Calculated properties

beta-Si3N4 (0001) (clean surface), C atom (bonded to 2 C and Co) of intact adsorbed dicobalt hexacarbonyl tert-butylacetylene, θ = 0.67 nm⁻²
functional: r2SCAN+rVV10
remark: the surface is metastable, as it has a lower form; partly dissociated, with a bond stretched by over 18%; at best metastable, as a reacted form is lower; a bond of the surface opens
minimum C–C bond length: 1.35 Å
longest C–C bond: 1.53 Å
d_C-Co: 2.01 Å
Δz above the uppermost heavy atom of the adsorbate-free surface: 2.2 Å